PBEsol ΔSCF on r2SCAN+rVV10 geometries run on hydroxylated monoclinic HfO2(-111), with 2.3 terminal OH and 2.3 bridging OH per nm², Cl atom (bonded to B; accepting an H bond from O) of intact adsorbed BCl3, coverage 0.76 per nm² (remark: its lab check passed, but had no case like this; a bond of the surface opens) finished: EB(Cl 2p3/2) (adsorbate-free surface E_vac = 0, calibrated to one experimental line) = 204.33 eV
RPBE ΔSCF on r2SCAN+rVV10 geometries run on bare, unpassivated (100) TiN, Cl atom (bonded to Ti of the surface) of reacted HCl (split into Cl (on Ti) and H (on Ti)), at a coverage of 0.86/nm² (remark: its lab check passed, but had no case like this; other products may be lower) finished: Cl 2p3/2 core-level binding energy relative to EF (calibrated against one experimental peak) = 198.03 eV
PBEsol ΔSCF on r2SCAN+rVV10 geometries run on bare w-ZnO(10-10), Cl atom (bonded to 2 Zn of the surface) of the adsorbed product of the step MoO2Cl2 → MoO2Cl* + Cl*, at a coverage of 0.75/nm² (remark: its lab check passed, but had no case like this; the product may have lower forms) finished: EB(Cl 2p3/2) (adsorbate-free surface E_vac = 0, calibrated to one experimental line) = 203.84 eV
PBEsol ΔSCF on r2SCAN+rVV10 geometries run on α-cristobalite SiO2 (101) with a trimethylsiloxy grafting density of 2.4 nm⁻² and a surface OH density of 2.4 nm⁻², Cl atom (bonded to Hf; accepting an H bond from O; one of 4 alike) of intact adsorbed HfCl4, at a coverage of 0.61/nm² (remark: its lab check passed, but had no case like this; one of several forms of this termination) finished: EB(Cl 2p3/2) (adsorbate-free surface E_vac = 0, calibrated to one experimental line) = 204.09 eV
RPBE ΔSCF on r2SCAN+rVV10 geometries run on bare, unpassivated (110) RuAl, Cl atom (bonded to Al and 2 Ru of the surface; one of 2 alike) of reacted GaCl3 (split into ClGa (on Ru) and 2 × Cl (on Al and Ru)), at a coverage of 1.00/nm² (remark: its lab check passed, but had no case like this; other products may be lower) finished: Cl 2p3/2 core-level binding energy relative to EF (calibrated against one experimental peak) = 198.92 eV
PBEsol ΔSCF on r2SCAN+rVV10 geometries run on pristine rhodium (111) substrate, Cl atom (bonded to Nb, and to 2 Rh of the surface; one of 2 alike) of intact adsorbed NbCl5, at a coverage of 1.01/nm² (remark: its lab check passed, but had no case like this; at best metastable, as a reacted form is lower) finished: Cl 2p3/2 core-level binding energy relative to EF (calibrated against one experimental peak) = 198.71 eV
PBEsol ΔSCF on r2SCAN+rVV10 geometries run on bare, unpassivated (110) NiAl, Cl atom (in Cl4W; bonded to W, and to Al of the surface; one of 4 alike) of reacted WCl6 (split into Cl4W (on Al and Ni) and 2 × Cl (on Al and Ni)), at a coverage of 1.08/nm² (remark: its lab check passed, but had no case like this; other products may be lower) finished: Cl 2p3/2 core-level binding energy relative to EF (calibrated against one experimental peak) = 198.92 eV
HSE06 ΔSCF on r2SCAN+rVV10 geometries run on clean Si(100)-p(2×2) surface with asymmetric dimers, Cl atom (bonded to Al, and to Si of the surface) of intact adsorbed AlMe2Cl, at a coverage of 0.85/nm² (remark: its lab check passed, but had no case like this; partly dissociated, with a bond stretched by over 18%; at best metastable, as a reacted form is lower) finished: EB(Cl 2p3/2) (adsorbate-free surface E_vac = 0, calibrated to one experimental line) = 204.54 eV
PBEsol ΔSCF on r2SCAN+rVV10 geometries run on a-Si3N4 surface at coverages of 4.3 nm⁻² for NH2 and 4.3 nm⁻² for NH, Cl atom (bonded to Si; Cl-Si 2.04 Å; one of 4 alike) of intact adsorbed Si2Cl6, at a coverage of 0.86/nm² (remark: its lab check passed, but had no case like this; one small patch, and a learned potential made the glass; the surface is metastable, as it has a lower form) finished: EB(Cl 2p3/2) (adsorbate-free surface E_vac = 0, calibrated to one experimental line) = 203.76 eV
RPBE ΔSCF on r2SCAN+rVV10 geometries run on gaseous silicon tetrachloride (SiCl4), Cl atom (bonded to Si; one of 4 alike), isolated molecular species finished: Cl 2p3/2 BE (vs. E_vac, one-point calibration to experiment) = 206.60 eV, Cl 2p3/2 binding energy shift relative to Cl bonded to H in gas-phase HCl = -0.79 eV
PBEsol ΔSCF on r2SCAN+rVV10 geometries run on monoclinic ZrO2(-111) hydroxylated to 4.5 bridged OH groups/nm², Cl atom (in Cl2HSi; bonded to Si, and to Zr of the surface) of reacted SiHCl3 (split into Cl2HSi (on O and Zr) and Cl (on Zr)), at a coverage of 0.75/nm² (remark: its lab check passed, but had no case like this; other products may be lower) finished: EB(Cl 2p3/2) (adsorbate-free surface E_vac = 0, calibrated to one experimental line) = 203.83 eV
HSE06 ΔSCF on r2SCAN+rVV10 geometries run on amorphous Al2O3 with 7.2 OH per nm², Cl atom (bonded to Al of the surface) of reacted SiHCl3 (split into Cl2H2OSi (with OH from the slab, with no bond to the surface) and Cl (on Al)), coverage 0.90 per nm² (remark: its lab check passed, but had no case like this; one small patch, and a learned potential made the glass; the surface is metastable, as it has a lower form; other products may be lower) finished: EB(Cl 2p3/2) (adsorbate-free surface E_vac = 0, calibrated to one experimental line) = 203.40 eV
RPBE ΔSCF on r2SCAN+rVV10 geometries run on bare CoSi2(111), ending in a Si-Co-Si trilayer, Cl atom (bonded to Si and Co of the surface) of adsorbed atomic Cl, coverage 0.91 per nm² (remark: its lab check passed, but had no case like this) finished: Cl 2p3/2 core-level binding energy relative to EF (calibrated against one experimental peak) = 198.82 eV
r2SCAN ΔSCF on r2SCAN+rVV10 geometries run on bare Al(111), Cl atom (bonded to Al of the surface; Cl-surface Al 2.18 Å) of the adsorbed product of the step MoO2Cl* → MoO2* + Cl* (earlier: MoO2Cl2 dissociates at its bond to Cl), coverage 0.91 per nm² (remark: its lab check passed, but had no case like this; the product may have lower forms) finished: Cl 2p3/2 core-level binding energy relative to EF (calibrated against one experimental peak) = 198.08 eV
HSE06 ΔSCF on r2SCAN+rVV10 geometries run on AlN(10-10) fully covered with Al-NH2 and N-H groups (one NH2 per top Al, one H per top N), Cl atom (in AlClH2N; bonded to Al; accepting 2 H bonds from N) of the adsorbed product of the step N-AlMeCl* + NH3 → N-AlCl(NH2)* + CH4 (earlier: AlMe2Cl monomer binds at N-H and loses Me as CH4), at a coverage of 1.08/nm² (remark: its lab check passed, but had no case like this; the product may have lower forms) finished: EB(Cl 2p3/2) (adsorbate-free surface E_vac = 0, calibrated to one experimental line) = 203.34 eV
PBEsol ΔSCF on r2SCAN+rVV10 geometries run on pristine cobalt (0001) substrate, Cl atom (in Cl3MoO; bonded to Mo, and to Co of the surface; one of 2 alike) of the adsorbed product of the step MoOCl4 → MoOCl3* + Cl*, at a coverage of 1.19/nm² (remark: its lab check passed, but had no case like this; the product may have lower forms) finished: Cl 2p3/2 core-level binding energy relative to EF (calibrated against one experimental peak) = 198.57 eV